First-principles data

formula & space group & system & method & result \\
\hline
Ga$_{2}$Ni$_{2}$RuCuTa$_{2}$ & C222 & - & DFT-PBEsol & ρ$_{calc}$ 12.00 g cm⁻³; avg. NN distance r$_{NN}$ 2.606 angstrom; lattice parameter a 5.594 angstrom; b-axis length 6.906 angstrom; lattice constant c 5.612 angstrom; Ta-site bond length averaged over the 12 nearest neighbours 2.686 angstrom \\
SrAu2MgGe & Imm2 & - & DFT-r2SCAN & ρ$_{calc}$ 8.645 g cm⁻³; avg. NN distance r$_{NN}$ 2.751 angstrom; lattice parameter a 4.194 angstrom; b-axis length 4.454 angstrom; lattice constant c 11.90 angstrom; Mg-site bond length averaged over the 4 nearest neighbours 2.747 angstrom \\
AuCsTe$_{3}$ & C2/c & - & DFT-r2SCAN & ρ$_{calc}$ 5.947 g cm⁻³; avg. NN distance r$_{NN}$ 2.859 angstrom; lattice parameter a 7.293 angstrom; b-axis length 13.36 angstrom; lattice constant c 8.375 angstrom; ∠(a, c) of the conventional cell 102.8 deg \\
ordered K₁.₅Rb₀.₅AgBi & No. 6 & - & DFT-HSE06 & ρ$_{calc}$ 4.615 g cm⁻³; avg. NN distance r$_{NN}$ 3.244 angstrom; lattice parameter a 6.794 angstrom; b-axis length 6.493 angstrom; lattice constant c 7.024 angstrom; ∠(a, c) of the conventional cell 103.7 deg \\
BaSbAsBi & Cm & - & DFT-r2SCAN & ρ$_{calc}$ 6.486 g cm⁻³; avg. NN distance r$_{NN}$ 2.893 angstrom; lattice parameter a 13.00 angstrom; b-axis length 8.628 angstrom; lattice constant c 5.364 angstrom; ∠(a, c) of the conventional cell 112.4 deg \\
Ir$_{3}$Cr & Pm$\bar{3}$m & (110) plane strained biaxially by -0.75% & DFT-r2SCAN & ρ$_{calc}$ 19.15 g cm⁻³; avg. NN distance r$_{NN}$ 2.671 angstrom; distance from chromium to the closest atom in its first coordination shell 2.671 angstrom; longest Cr–X distance (X = first-shell neighbor) 2.701 angstrom; perpendicular strain ε$_{⊥}$ along the (110) normal 0.368 % \\
SrMgNF & R3m & - & DFT-HSE06 & ρ$_{calc}$ 3.191 g cm⁻³; avg. NN distance r$_{NN}$ 2.277 angstrom; lattice parameter a 3.547 angstrom; Mg-site bond length averaged over the 3 nearest neighbours 2.149 angstrom \\
AlSc$_{3}$C & P6$_{3}$/mmc & - & DFT-r2SCAN & ρ$_{calc}$ 3.088 g cm⁻³; avg. NN distance r$_{NN}$ 2.408 angstrom; lattice parameter a 6.335 angstrom; lattice constant c 5.380 angstrom; C-site bond length averaged over the 6 nearest neighbours 2.218 angstrom \\